{"compound": "BaPbHf2O6", "space_group": "Pmm2", "method": "MACE-MPA-0 (machine-learned potential)", "lowest zone-centre optic mode frequency (negative when imaginary) [cm⁻¹]": 28.75}
{"compound": "TaHf2WO8", "space_group": "Cmm2", "method": "SevenNet-l3i5 (machine-learned potential)", "lowest zone-centre optic mode frequency (negative when imaginary) [cm⁻¹]": 65.62}
{"compound": "Fe5Co6Pt", "space_group": "Pmmm", "method": "PET-OMat-S (machine-learned potential)", "lowest zone-centre optic mode frequency (negative when imaginary) [cm⁻¹]": 75.06}
{"compound": "Cd2AsI", "space_group": "P3m1", "system": "+3% shear strain between [0001] and [1-100]", "method": "PBE+D3(BJ)", "lowest zone-centre optic mode frequency (negative when imaginary) [cm⁻¹]": 25.67}
{"compound": "Th2Zn", "space_group": "I4/mcm", "method": "PET-OMat-S (machine-learned potential)", "lowest zone-centre optic mode frequency (negative when imaginary) [cm⁻¹]": 44.18}
{"compound": "fluorite-type CoSi2", "space_group": "Fm-3m", "method": "rSCAN", "lowest zone-centre optic mode frequency (negative when imaginary) [cm⁻¹]": 337.9}
{"compound": "TaNbSb2", "space_group": "Imm2", "method": "r2SCAN", "lowest zone-centre optic mode frequency (negative when imaginary) [cm⁻¹]": 102.2}
{"compound": "1T-HfSe2", "space_group": "P-3m1", "system": "-1% biaxial strain in the (0001) plane", "method": "LDA", "lowest zone-centre optic mode frequency (negative when imaginary) [cm⁻¹]": 101.6}